| Compound | Symmetry | System | Method | Mean outward shift of the defect site's first shell of neighbours [Å] | Largest shift of a host atom [Å] |
|---|---|---|---|---|---|
| silica (SiO2) | #119 | neutral vacant O site (site 2 of 3), cell size N_atoms = 30 | DFT-PBEsol | -0.177 | 0.203 |
| ordered In0.5Ga0.5P | #8 | neutral vacant Ga site (site 1 of 3), cell size N_atoms = 36 | DFT-PBE | -0.043 | 0.161 |
| β-silicon nitride | - | neutral vacant N site (site 1 of 2), cell size N_atoms = 28 | DFT-PBE | -0.079 | 0.081 |
| β-germanium nitride | #176 | neutral vacant N site (site 1 of 2), cell size N_atoms = 28 | DFT-PBEsol | -0.107 | 0.108 |